Computed values

| crystal | space group | case | functional | remark | result |
|---|---|---|---|---|---|
| ordered Mg0.25Hg0.25Zn0.5Se | P-4m2, #115 | - | HISS | - | K0 60 GPa |
| LaBiO2Se | P21/m, #11 | uniaxial strain ε = -3% along [001] | DFT-PBEsol | - | static relative permittivity 27.1 |
| ordered Cs0.25Rb0.25K0.5O | C2, #5 | - | SCAN | - | ΔEf -1.21 eV/atom |
| RbNaCaH4 | I4mm, #107 | - | DFT-r2SCAN | - | D_calc 1.915 g/cm^3; average nearest-neighbor distance 2.313 Å; length of lattice vector a 4.385 Å; c-axis lattice parameter 13.76 Å; average Na-site bond length (9 nearest neighbors) 2.965 Å |
| HgGaI4 | P-1, #2 | - | r2SCAN+D3(BJ)+SOC | - | volume 39.1 Å3/atom |
| YTiSb | P4/nmm, #129 | - | DFT-PBEsol | - | basal-plane ρλ 12.31 10⁻¹⁶ Ω m²; ρλ figure of merit for c-axis transport 42.50 10⁻¹⁶ Ω m²; Poisson's ratio (Voigt–Reuss–Hill average) 0.284; speed of sound (longitudinal, polycrystalline) 4.974 km s⁻¹; transverse elastic wave velocity in the polycrystal 2.734 km s⁻¹; elastic-constant Debye temperature TD 321.4 K |
| SnSiGe3O9 | C2 | - | DFT-HSE06 | doubtful | average electron effective mass 1.73 m0 |
| CdAlAsS | R3m | - | DFT-r2SCAN | - | hole conductivity effective mass (directional harmonic mean) 0.291 m0; Voigt–Reuss–Hill shear modulus 29.91 GPa; E_VRH 78.29 GPa; stiffness matrix element C11 113.2 GPa; stiffness matrix element C12 45.27 GPa |